MgPH (C2, No. 5)
functional: DFT (r2SCAN)
ΔE_hull: 27 meV atom⁻¹
E_coh per atom: 2.93 eV atom⁻¹
volumetric mass density: 1.80 g/cc

C16H15N3 (P-1)
functional: r2SCAN+rVV10
hole effective mass at 3° from the normal to the ac plane: 1.9 m_e
hole effective mass at 2 degrees from the crystallographic c direction: 2.8 m_e
hole effective mass at 4° from the a* axis: 24 m_e

BaAgGa (C2/m, No. 12)
functional: DFT (r2SCAN)
orbital-resolved DOS at EF for Ba 5d (eV⁻¹ per Ba atom): 0.47
orbital-resolved DOS at EF for Ag 4d (eV⁻¹ per Ag atom): 0.039
orbital-resolved DOS at EF for Ga 4s (eV⁻¹ per Ga atom): 0.033
orbital-resolved DOS at EF for Ga 4p (eV⁻¹ per Ga atom): 0.51

La5Pt3Cu2Al15 (I4mm, No. 107)
functional: DFT (r2SCAN)
unscreened plasma energy of the conduction electrons: 3.68 eV
smallest eigenvalue of the unscreened plasma frequency tensor: 2.57 eV
energy of the lowest-lying plasmon: 13.48 eV
localized surface plasmon resonance quality factor −ε1/ε2 at 633 nm: 0.20
total solar absorptance of an opaque surface: 40 %
VLT (10 nm film): 24 %